DFT results

Calculations on Mn2SbO6 (space group P42/mnm) with r²SCAN+rVV10 yield a maximum magnetic moment on an individual atom of 3.00 Bohr magnetons, a magnetisation μ0M of 0.88 T, a magnitude of the spin polarisation of the Fermi-level density of states of 100 % and an E(lowest non-FM order) − E(FM) of 16 meV per magnetic atom.